Calculated properties

the gas-phase ion-pair formation e⁻ + AsH → As⁺ + H⁻ + e⁻
functional: PBE0-D3(BJ)//ωB97X-D3(BJ)
remark: not checked against measurements; an atom's spin-orbit lowering may be too small
thermochemical threshold at 0 K: 11.97 eV

gas-phase dissociative ionization e⁻ + SiMe(OMe)2 → Si(OMe)2 + CH3⁺ + 2 e⁻
functional: PBE0-D3(BJ)//ωB97X-D3(BJ)
remark: not checked against measurements
thermochemical threshold at 0 K: 11.81 eV

gas-phase dissociative electron attachment e⁻ + GaCl2(OiPr) → GaCl2⁻ + OiPr
functional: PBE0-D3(BJ)//ωB97X-D3(BJ)
remark: not checked against measurements
thermochemical threshold at 0 K: 0.55 eV

gas-phase dissociative electron attachment e⁻ + AlH(vinyl) → Al(vinyl)⁻ + H
functional: CCSD(T)//ωB97X-D3(BJ)
remark: not checked against measurements
thermochemical threshold at 0 K: 1.79 eV